[LAK on r²SCAN geometries] amorphous InGaZnO4 of low density (5.24 g/cm³), O atom (bonded to 1 In, 1 Ga and 1 Zn; 2.51 Å from the defect) at interstitial H (charge -1; as a hydroxyl; nearest metals Ga at 2.6 Å, In at 2.7 Å, In at 2.7 Å, In at 2.9 Å and Zn at 3.0 Å) (remark: such values missed their lab check; a learned potential made the glass; metals trap two of the electrons, and in HSE06 such forms are almost never as stable as charge +1; includes a lasting rearrangement of the glass): ¹⁷O NMR quadrupolar coupling parameter C_Q = 3.95 MHz
[PBEsol on r²SCAN geometries] TiSi2 (Fddd), Co-for-Ti substitution (Co_Ti), rich conditions defined by equilibrium with the elemental solids or by vacancy formation energies falling to zero, other intermetallic or compound phases disregarded (remark: not checked against measurements): solution energy of Co under Ti-rich conditions, relative to bulk Co = 1.71 eV, solution energy of Co under Si-rich conditions, relative to bulk Co = -0.30 eV
[LAK on r²SCAN geometries] a-InGaZnO (In:Ga:Zn = 3:1:2), Ga atom (bonded to 5 O at 1.86 to 2.05 Å), undefected host, quenched structure no. 5 (remark: such values missed their lab check; a learned potential made the glass): gallium-71 quadrupolar coupling C_Q = -18.7 MHz
[ωB97M-V//ωB97X-D3(BJ)] gas-phase dissociation AuMe3(PMe3) → AuMe3 + PMe3 (remark: not checked against measurements): bond cleavage energy at 0 K = 1.85 eV
[r²SCAN] a-InGaZnO (In:Ga:Zn = 1:1:2), O atom (bonded to 1 Ga and 2 Zn; to 1 In, 1 Ga and 2 Zn without the defect; 2.75 Å from the defect) at interstitial H (charge -1; as H on metal; nearest metals Zn at 1.7 Å, In at 1.9 Å, Zn at 2.7 Å, Ga at 2.9 Å and Zn at 3.4 Å) (remark: not checked against measurements; a learned potential made the glass; usually not the lowest form at this charge; includes a lasting rearrangement of the glass; without the cell's charged background, about 0.2 eV higher per unit of positive charge; with the core hole its sign may differ): initial-state O 1s core-level shift (CLS) from the mean O binding energy in the defect-free film = 0.09 eV, initial-state contribution to the O 1s binding energy shift, referenced to the same atom with no defect present = -0.17 eV
[HSE06//r²SCAN+rVV10] originally adsorbate-free diamond(100) with rows of non-buckled dimers in 2×1 order, with 15.8 O nm⁻² added by adsorption, removal of one surface atom as CO(g), lateral cell area of 1.01 nm² (remark: not checked against measurements; a rebuilt layer, which a real surface needn't reach; an upper bound; r2SCAN+rVV10's magnetism here may be an artefact): ΔE_removal at the most favorable site found, with any ligands drawn from the surface = 2.88 eV
[PBEsol ΔSCF on r²SCAN+rVV10 geometries] chlorine-passivated Si(100)-2×1 surface with a single Cl on every dimer atom, C atom (in C2HF3O2; bonded to 2 O and C, and to Si of the surface) of reacted CF3COOH (inserted into a surface Si-Si bond), surface coverage 0.85 nm⁻² (remark: other products may be lower): C 1s XPS binding energy referred to the vacuum level of the surface before adsorption and calibrated to a single measured peak = 293.01 eV
[rev-vdW-DF2] ZrBr4 (P2/c) (remark: has imaginary modes): closest Br-Zr contact = 2.487 Å
[r²SCAN] Σ59 (553)[1-10] symmetric tilt grain boundary in bcc Mo: r_max of interstitial sites (site centre to nearest nucleus) = 2.14 Å
[LAK on r²SCAN geometries] a-InGaZnO (In:Ga:Zn = 10:1:1), In atom (bonded to 6 O; 3.59 Å from the defect) at an O vacancy holding one H (charge +1; as H on metal; the missing O was bonded to 2 In and 1 Ga; nearest metals Ga at 2.0 Å, In at 2.4 Å, In at 2.7 Å, In at 3.1 Å and In at 3.3 Å) (remark: such values missed their lab check, which had only other elements; a learned potential made the glass): ¹¹⁵In NMR quadrupolar coupling parameter C_Q = -197 MHz
[transition-state theory on ωB97M-V//r²SCAN+rVV10] amorphous HfO2 surface with an OH density of 6.7 nm⁻², (dimethylamino)trimethylsilane adsorbed, in-plane cell area 1.19 nm², pressure of the gas 10 Pa (remark: not checked against measurements; one patch of a glass that a learned potential made): log10(θ) at adsorption-desorption equilibrium for the intact molecule, 250 °C, reactions ignored = -3.7
[r²SCAN ΔSCF on r²SCAN+rVV10 geometries] clean TiN(100) slab, surface Ti atom (bonded to 5 N, and to N of the adsorbate; 0.1 Å below the adsorbate-free surface's top heavy atom; one of 2 alike) beside the adsorbed product of the step Hf(NMe2)4 → Hf(NMe2)3* + NMe2*, surface coverage 0.86 nm⁻² (remark: its lab check passed, but had no case like this; the program warned about the relaxation's electronic state; its calibration, in a metal, may not carry over; the product may have lower forms): EB(Ti 2p3/2) (EF = 0, calibrated to one experimental line) = 454.68 eV